First-principles data

According to DD-PBE0 on HSE06 geometries, Ge on Al's site next to Hf on Al's site in wurtzite AlN [P63mc] (charge -1, spin 1/2, about Cs symmetry, nucleus: Ge with 3 N at 1.99 to 2.00 Å and 1 Hf at 2.59 Å, part of the defect, 2.59 Å from the atom with the most spin) (remark: the isotropic part lacks core polarization) has an isotropic component of the germanium-73 hyperfine tensor of 74.7 MHz and a b(⁷³Ge) (hyperfine tensor with A∥ = a + 2b) of -5.88 MHz. According to ωB97M-V//r2SCAN+rVV10, the etch step (*GeH)(*Si)2Si(OH) + H2O(g) → (*GeH)(*Si)Si(OH)2 + *SiH (H2O breaking the Si-Si back bond) on Si0.5Ge0.5(100) terminated by Si(OH)–Ge(H) dimers, on alternate sides of the row (before the step the site Si has bonds of 1.66 (to O), 2.35 and 2.37 (to Si) and 2.47 Å (to Ge), 1.22 nm² slab cell) (remark: not checked against measurements; one random arrangement of the alloy) has a ΔE_ads before reaction (negative if bound) of -0.62 eV, a reaction energy referenced to the separated reactants of -0.66 eV and a reaction energy from the separated reactants to the product, at the best site found of -0.71 eV. At the PBEsol on r2SCAN geometries level, an extra Mo atom in amorphous Ta3N5 (charge +6, mean over cells) (remark: not checked against measurements; a learned potential made the glass; a lower path may be missing) shows a barrier for 10 Å migration out of its deepest site of 4.93 eV. According to r2SCAN-D4//ωB97X-D3(BJ), the gas-phase dissociative ionization e⁻ + Hf(NHMe)(NMe2)3 → Hf(NHMe)(NMe2)2⁺ + NMe2 + 2 e⁻ (remark: not checked against measurements) has a 0 K thermochemical limit for the reaction of 9.14 eV. According to HISS, the P_Ge–V_Ge pair in diamond-cubic Ge [Fd-3m] (M_tot = 1 μ_B at q = 0, M_tot = 0 μ_B at q = -1) (remark: the spin is unsure; a lower electronic state was found; such barriers missed their lab check, and real ones can be far lower) has a Marcus-theory energy barrier to hole capture, initial charge -1 of 0.03 eV. At the PBEsol + Kubo-Greenwood level, atomic site-swapping disorder in OsAl [Pm-3m] (LRO parameter S = 0.00 (S = 1 ordered, S = 0 random), ferromagnetic starting moments, static lattice, direction-averaged) (remark: not checked against measurements; run without spin, though such a defect may be magnetic; the lattice partly rebuilt itself on relaxing; a cell changed shape, which a film might not allow; relaxed without spin) shows a ρ0↑ (↑ = spin parallel to the starting moments) of 390 μΩ cm and a ρ0↓ (↓ = spin antiparallel to the starting moments) of 390 μΩ cm. According to HSE, the Ni_Mg defect in rocksalt MgO (most stable configuration of each charge state) (remark: the supercell may bias an open shell's anisotropy; not checked against measurements) has a formation enthalpy change ΔHf of the defect (q = +1, EF = E_VBM) at -1.5% hydrostatic volumetric strain of -31 meV, a formation enthalpy change ΔHf of the defect (q = +1, EF = E_VBM) at +1.5% hydrostatic volumetric strain of 29 meV, a formation energy relative to the unstrained crystal at -2% biaxial strain in the (001) plane, most stable orientation, defect charge +1, Fermi energy at the valence band edge of -98 meV, a formation energy relative to the unstrained crystal at +2% biaxial strain in the (001) plane, most stable orientation, defect charge +1, Fermi energy at the valence band edge of 32 meV, a ΔE_form (-1% strain, uniaxial stress ∥ [110], q = +1, EF at VBM, most stable orientation) of -2 meV and a ΔE_form (+1% strain, uniaxial stress ∥ [110], q = +1, EF at VBM, most stable orientation) of 47 meV. According to PBE0-D3(BJ)/SMD//B3LYP-D4, the aqueous cleavage of the Si-Si bond of SiHF2-SiH3 (a cluster model of silicon) by OH⁻ with N(CH3)4⁺ (3 further explicit waters, etchant at 1 mol/L, its parts already together, associative path) (remark: this method missed its lab check) has a maximum Gibbs energy rise from the reactants or any minimum to a later transition state at 25 °C of 52.4 kJ/mol and a log10 of the pseudo-first-order Eyring rate constant per bond in s⁻¹ at 25 °C and 1 mol/L preassociated etchant of 3.6. According to DD-PBE0 on HSE06 geometries, the Si_Ga–V_Ga pair in ZB GaAs (charge 0, spin 1, about C1 symmetry, nucleus: Ga with 4 As at 2.45 to 2.52 Å, 5.95 Å from the atom with the most spin) (remark: the ground state is unsure) has a site spin magnetisation (Voronoi-cell integration) of 0.023 electrons. At the r²SCAN level, rhombohedral (R3m) InGaZnO4 in which 4% of the In is replaced by Ti ([Ti] = 4.9×10²⁰ cm⁻³) (layer-ordered structure (Ga and Zn on separate layers), neutral dopants in a periodic supercell, pristine r2SCAN lattice constants, 3m site symmetry) (remark: not checked against measurements) shows an interatomic distance from Ti averaged over its first nearest neighbors (1NN) of 2.017 Å, a shortest bond length around Ti of 1.959 Å, a longest first-neighbour distance around the titanium atom of 2.074 Å, a Ti off-centering distance of 0.09 Å and an average nearest-neighbor distance of the replaced atom in the undoped crystal of 2.188 Å. At the LAK on r2SCAN geometries level, a Ga atom (bonded to 4 O at 1.83 to 1.88 Å) in amorphous Ga-Zn-O with Ga:Zn = 1:2 (quenched, defect-free, sample ID 3) (remark: such values missed their lab check; a learned potential made the glass) shows a ⁷¹Ga C_Q of 17.0 MHz. According to r2SCAN on HSE06 geometries, the Zr_Y–Zr_Y pair in cubic Y2O3 (charge -1, spin 1/2, on the Y site with 6 O at a mean 2.28 Å and the Y site with 6 O at a mean 2.28 Å, about C1 symmetry, nucleus: O with 1 Zr at 2.16 Å and 3 Y at 2.25 to 2.32 Å, 2.16 Å from the atom with the most spin) has a quadrupolar coupling constant χ of oxygen-17 of -0.85 MHz and a site spin magnetisation (Voronoi-cell integration) of 0.057 electrons. At the HSE06 on r2SCAN geometries level, a Ga atom (neighbours O at 1.86, 1.99, 2.02 and 2.03 Å; nearest metal Ga at 2.92 Å; 1.67 Å from the defect) with the most spin in its sphere at an O vacancy holding one H (charge 0; as H on metal; the missing O was bonded to 3 Ga; nearest metals Ga at 1.5 Å, Ga at 1.7 Å, Ga at 2.7 Å, Ga at 2.8 Å and Ga at 3.4 Å) in Ga2O3 with an amorphous structure (remark: a learned potential made the glass; this form is never the stable one in HSE06) shows a s-projected atomic spin population (PAW sphere) of 0.129 electrons, an on-site p spin magnetisation within the PAW radius of 0.106 electrons and a net spin of d character in the atom's projector augmented-wave sphere of 0.011 electrons. At the r2SCAN+rVV10//rev-vdW-DF2 level, CHOH/Ru(10-15) precovered with tmm at a density of 2.2 nm⁻² (1.35 nm² cell, tmm: trimethylenemethane) (remark: the same calculation in rev-vdW-DF2 missed its lab check on clean surfaces; the layer rearranges into a lower form than its reference; the layer has a lower arrangement that the search missed; the search may have missed a lower arrangement of the layer) shows a ΔE_form with CH4, H2O and H2 gases as the energy reference of 0.95 eV and an adsorption energy relative to that on the clean surface (positive = destabilized) of 0.04 eV. According to r2SCAN+rVV10, a short-circuited IrO2(100)/Hf0.5Zr0.5O2(001)/IrO2(100) capacitor with a polar Pca2_1 film and O-terminated electrodes (8 cation planes thick, ordered alloy, rutile IrO2 strained to fit the film, abrupt single-domain model, polarization counted from cubic fluorite, with 1/2 O added for each outermost cation at its top interface, polarized toward the top interface, reached by spontaneous reversal from the opposite polarity, planes counted from the interface that the polarization points away from) (remark: not checked against measurements) has a layer-averaged cation Bader charge (cation layer 1) of 2.65 e, a layer-averaged cation Bader charge (cation layer 2) of 2.67 e, a layer-averaged cation Bader charge (cation layer 3) of 2.67 e, a layer-averaged cation Bader charge (cation layer 4) of 2.67 e, a layer-averaged cation Bader charge (cation layer 5) of 2.67 e and a layer-averaged cation Bader charge (cation layer 6) of 2.67 e. According to r2SCAN+rVV10, tetragonal (P42/nmc) Hf0.5Zr0.5O2 with Gd on 12.5% of the cation sites and compensating vacancies on 3.12% of the O sites (clamped to the polar phase's (111) plane at 0% biaxial strain, in its own lowest orientation, one quasi-random Hf14Zr14Gd4O62 cell) (remark: the tetragonal cell is distorted, and is tetragonal only on average; nearer to cubic than to tetragonal) has a mean Gd bond length of 2.354 Å. According to rev-vdW-DF2 on r2SCAN+rVV10 geometries, the reaction In-O + H2S → In-SH + H-O of one molecule with one In-O bond in amorphous InGaZnO4 (at one 2.23 Å bond picked for a low transition state, with the attacked In bonded to 6 O, and the leaving O to 1 Ga, 2 Zn and 1 In at angles of 95°, 123° and 126° to the bond) (remark: the same calculation in r2SCAN+rVV10 missed its lab check on reaction energies; a learned potential made the glass; other bonds change too; the search is unsure in glasses with a metal; the molecule falls apart with no barrier) has a reaction energy relative to the gas-phase molecule and the pristine glass (negative = exothermic) of -0.20 eV. At the r2SCAN ΔSCF on r2SCAN+rVV10 geometries level, a Br atom (in Br2HOTi; bonded to Ti; one of 2 alike) of the adsorbed product of the step O-TiBr3* + H2O → O-TiBr2(OH)* + HBr (earlier: TiBr4 binds at O-H and loses Br as HBr) on hydroxylated anatase TiO2(001), with 4.7 terminal OH per nm² (coverage 0.78 per nm²) (remark: its lab check passed, but had no case like this; the real surface's full reconstruction is left out; the product may have lower forms) shows a Br 3d5/2 core-level binding energy (CLBE, from the surface's pre-adsorption vacuum level, aligned to one measured peak) of 74.27 eV. At the DD-r2SCAN level, the Sn_Si–Te_Si pair in diamond cubic Si (M_tot = 0 μ_B at q = +2, M_tot = 1 μ_B at q = +1) (remark: such values missed their lab check) shows a photoluminescence linewidth at 0 K for recombination of a conduction-band electron with the defect in charge state +2 of 0.05 eV and an emission linewidth at 0 K for hole capture by the +1 charge state of 0.07 eV. According to HSE, a regular Si-Si bond with added OH near the interface of SiO2 on Si(001) (model 2) (Si side of interface 1, d = 1.9 Å) (remark: one site in one model; shallow levels aren't counted; a lower structure may be missing) has a thermodynamically stable charge state across the entire band gap of Si of 1 e. According to RPBE, an As DB with one Al, one Ga and one In back bond near the Al2O3/As-terminated In0.5Ga0.5As(001) interface (1.1 Å into the In0.5Ga0.5As from interface 1, the upper As-terminated (001) face of In0.5Ga0.5As against Al2O3, total charge 0, reaction: As• + H2 → As-H + H) (remark: one path at one site in one model; not checked against measurements) has a reaction energy from isolated reactants to isolated products of 2.02 eV. According to r2SCAN with HSE06 band edges, the Li_Al defect in MgAl2O4 spinel (using elemental reference phases for the atomic chemical potentials) (remark: not checked against measurements) has a ΔHf (EF = E_VBM + Eg/2) of 4.56 eV and a q minimizing the formation energy E_f(q) at EF = Eg/2 above the VBM of -2 e. According to rev-vdW-DF2, an ordered monolayer of the alkene C6H12 (C-H* + R-CH=CH2 → C-CH2CH2R*, R = butyl) on H-covered diamond(111) with one H per top C site (molecular coverage 5.21 nm⁻², 2 per periodic cell) (remark: this kind of calculation missed its lab check) has a height of the monolayer's topmost atom above that of the uncoated surface, excluding hydrogen atoms of 7.9 Å. At the r²SCAN level, CaO [Fm-3m] (stretched along [100], otherwise unconstrained) shows an elastic strain energy per atom under a tensile strain of 1% of 0.8 meV/atom, an elastic strain energy per atom under a tensile strain of 2.5% of 4.9 meV/atom, an elastic strain energy per atom under a tensile strain of 5% of 17.8 meV/atom and an elastic strain energy per atom under a tensile strain of 7.5% of 36.3 meV/atom.